transition-state theory on HSE06-D3(BJ)//r²SCAN+rVV10 with a ωB97M-V cluster correction gives the etch step (*O)2SiF2 + COF2(g) → (*O)SiF3 + *OCOF (COF2 breaking the Si-O back bond; once the site has reacted with 1 HF) on amorphous SiO2 with 4.1 F per nm² (at the Si that starts bonded to F at 1.56, F at 1.57, O at 1.60 and O at 1.60 Å, whose 1.60 Å bond breaks, 1.45 nm² cell) (remark: r2SCAN+rVV10 missed its lab check on barriers; one patch of a glass that a learned potential made; one site of one small amorphous model; the surface is metastable, as it has a lower form) a log10 of the reaction rate per free site in s⁻¹ from the gas phase at 1 Torr and 25 °C of -29.2, a log10 of the reaction rate per free site in s⁻¹ from the gas phase at 1 Torr and 250 °C of -16.5, a log10 of the reaction rate per free site in s⁻¹ from the gas phase at 1 Torr and 600 °C of -9.5, a log10 of the forward rate constant (s⁻¹) at 25 °C, starting from the adsorbed reactant of -23.5, a log10 of the forward rate constant (s⁻¹) at 250 °C, starting from the adsorbed reactant of -8.7 and a log10 of the forward rate constant (s⁻¹) at 600 °C, starting from the adsorbed reactant of -0.8.

transition-state theory on RPBE//r²SCAN+rVV10 predicts that the reaction Ge-H* + Si2Cl6 → Ge-Cl* + SiH(SiCl3)Cl2 (ligand's swap with surface hydrogen; SiCl3 = trichlorosilyl) on Ge(100)-(2×1) with H-Ge-Ge-H surface dimers (in-plane supercell area 1.28 nm²) (remark: not checked against measurements) has a log10 of the reaction rate per free site in s⁻¹ from the gas at 1 Torr and 100 °C of -26.6, a log10 of the reaction rate per free site in s⁻¹ from the gas at 1 Torr and 200 °C of -20.9, a log10 of the reaction rate per free site in s⁻¹ from the gas at 1 Torr and 300 °C of -17.2 and a log10 of the reaction rate per free site in s⁻¹ from the gas at 1 Torr and 400 °C of -14.5.

transition-state theory on HSE06-D3(BJ)//r²SCAN+rVV10 gives the etch step H(g) → H (on the site's neighbour N), with the surface's Si-N parted (the first reaction of H• near the Si-N back bond of (*N)2SiF2; once the site has reacted with 1 HF) on amorphous Si3N4 surface with 4.3 F/nm² and 4.3 NH/nm² (near the site: one N that starts bonded to Si at 1.72, Si at 1.74 and Si at 1.77 Å, 1.16 nm² cell) (remark: this method missed its lab check on barriers; another bond may react more easily; its edge-sharing tetrahedra may be unusually reactive; one patch of a glass that a learned potential made; one site of one small amorphous model; semilocal DFT tends to lower or remove radicals' barriers; the surface is metastable, as it has a lower form) a log10 of the reaction rate per free site in s⁻¹ from the gas phase at 1 Torr and 25 °C of -6.3, a log10 of the reaction rate per free site in s⁻¹ from the gas phase at 1 Torr and 250 °C of -1.5 and a log10 of the reaction rate per free site in s⁻¹ from the gas phase at 1 Torr and 600 °C of 1.0.

transition-state theory on HSE06-D3(BJ)//r²SCAN+rVV10 with a CCSD(T) cluster correction predicts that the etch step (*Si)3SiCl + NH3(g) → (*Si)3Si(NH2) + HCl(g) (NH3 replacing Cl) on Si(111) with a single chlorine atom chemisorbed on each first-layer silicon atom (A_cell = 1.15 nm²) (remark: r2SCAN+rVV10 missed its lab check on barriers) has a log10 of the reaction rate per free site in s⁻¹ from the gas phase at 1 Torr and 25 °C of -15.4, a log10 of the reaction rate per free site in s⁻¹ from the gas phase at 1 Torr and 250 °C of -8.2, a log10 of the reaction rate per free site in s⁻¹ from the gas phase at 1 Torr and 600 °C of -4.3 and a log10 of the forward rate constant (s⁻¹) at 25 °C, starting from the adsorbed reactant of -8.8.